Computed values

Compound & Symmetry & Method & Result \\
\hline
NiEu2RaO5 & Immm, no. 71 & r2SCAN+U & E_f -2.68 eV atom⁻¹ \\
AgCu2Ba & R-3m, no. 166 & r2SCAN & energy width ΔE of the hyperbolic window 0.00 eV; avg. Im ε_inter for λ from 800 to 2500 nm 32 \\
RhMgY2O6 & P2_1/c, no. 14 & r2SCAN & mean atoms-in-molecules (AIM) charge on Y 2.24 e; mean atoms-in-molecules (AIM) charge on Mg 1.75 e; mean atoms-in-molecules (AIM) charge on Rh 1.57 e; mean atoms-in-molecules (AIM) charge on O -1.30 e \\
La3YPt8 & R3m & r2SCAN & Fermi-level density of states g(E_F) in the presence of SOC 0.31 per eV per atom; binding energy per atom relative to free atoms (SOC included) 5.87 eV atom⁻¹ \\
MnOHBr & P6_3mc, no. 186 & HSE06 & calculated energy gap 3.65 eV \\
C10H22Cl2CuN2O8S2 & P-1, no. 2 & r2SCAN+rVV10 & minimum N–H interatomic distance 1.02 Å; minimum H–C interatomic distance 1.09 Å; minimum O–Cl interatomic distance 1.45 Å; minimum C–S interatomic distance 1.81 Å; minimum N–Cu interatomic distance 2.03 Å \\
SnMnLiS4 & Imma, no. 74 & r2SCAN & energy above the convex hull 4 meV/atom; atomisation energy per atom 3.73 eV atom⁻¹; crystal density 3.63 g/cm³; ΔH_f (incl. SOC) -0.885 eV atom⁻¹ \\
C24H26Cl14N4Si & C2/m & r2SCAN+rVV10 & mean atoms-in-molecules (AIM) charge on N -1.51 e; mean atoms-in-molecules (AIM) charge on H 0.07 e; mean atoms-in-molecules (AIM) charge on Si 3.03 e; mean atoms-in-molecules (AIM) charge on C 0.21 e; mean atoms-in-molecules (AIM) charge on Cl -0.28 e \\